Calculated properties

TPSS gives YNi2Ga intermetallic in R-3m a ΔHf of -0.5 eV per atom.

DFT (PBEsol) predicts that YInTe2 (yttrium indium telluride) in R-3m has a Hill-averaged shear modulus GH of 22.58 GPa, an aggregate Young's modulus Y (VRH) of 55.28 GPa, a C11 of 59.49 GPa, a C12 of 13.99 GPa, a C13 of 23.52 GPa and a C33 of 60.81 GPa.

DFT (PBEsol) gives La4Rh4PbSi3 (lanthanum rhodium lead silicide) in I4mm a ΔHf of -0.8 eV per atom.

MACE-MPA-0 (machine-learned potential) predicts that BiRb2SbO4 in C2 has a transverse sound velocity vt of the polycrystalline aggregate of 1.582 km/s and an elastic-constant Debye temperature TD of 184.9 K.

DFT (r2SCAN) gives Zr2C (zirconium carbide) in C2/m a density of states within about 0.4 eV of the Fermi energy of 0.560 states/eV per atom and a largest normal-mode wavenumber at the simulation cell's Brillouin-zone center of 570.5 cm⁻¹.

DFT (LDA) gives Ga2In2AsP2Sb in P2 (+2% (100) biaxial strain, out-of-plane dimension fixed) a computed bandgap energy of 0.0 eV.

DFT (r2SCAN) predicts that WMoPtNi intermetallic in Pmmm has a computed bandgap energy of 0.0 eV.

DFT (PBEsol) predicts that Cs2KBP2 in I4/mmm has a hole eff. mass (directional harmonic avg.) of 0.814 m₀.

DFT (PBEsol) gives Ga4InBAs6 in P3m1 (remark: without LO-TO splitting) a highest Γ-point phonon frequency of 623 cm⁻¹.

MACE-MPA-0 (machine-learned potential) gives Zn2SrBa3As2Sb2 in Pm a Hill-averaged shear modulus GH of 9.18 GPa, an aggregate Young's modulus Y (VRH) of 24.09 GPa, a largest normal-mode wavenumber at the simulation cell's Brillouin-zone center of 237.6 cm⁻¹, a mixing energy relative to Ba2ZnAsSb and Sr2ZnAsSb in the P21/m structure of 6.564 meV per atom, a Poisson's ratio (Voigt–Reuss–Hill average) of 0.313 and an aggregate compressional wave velocity VP of 2.632 km/s.

hybrid DFT (HSE06) predicts that PbSWO6 in P3 has a computed minimum vertical band gap of 4.369 eV, a hole eff. mass (directional harmonic avg.) of 2.637 m₀, a Hill-averaged shear modulus GH of 20.51 GPa, an aggregate Young's modulus Y (VRH) of 52.35 GPa, a C11 of 86.70 GPa and a C12 of 37.11 GPa.

DFT (PBEsol) predicts that SrHg3Ga in I4mm (-1.5% uniaxial strain along [100]) has a density of states within about 0.2 eV of the Fermi energy of 0.418 states/eV per atom, a strain energy of 0.675 meV per atom and a uniaxial stress (tension positive) of -0.682 GPa.

r2SCAN+rVV10 predicts that ZnWF6 (zinc tungsten fluoride) in P312 (remark: doubtful: a missing or small moment may come from starting with too little spin, or none) has a density of states within about 0.2 eV of the Fermi energy of 1.641 states/eV per atom.

DFT (PBEsol) predicts that Cr2AlB in P63/mmc (-0.8% uniaxial strain along [11-20]) has a lowest Γ-point phonon frequency excluding acoustic modes (imaginary reported as negative) of 114.3 cm⁻¹.

DFT (PBEsol) gives MgLu2O4 (magnesium lutetium oxide) in Fd-3m a compression modulus of 133 GPa.

vdW-DF gives VBiO5 (vanadium bismuth oxide) in C2/c a ΔHf of -1.6 eV per atom.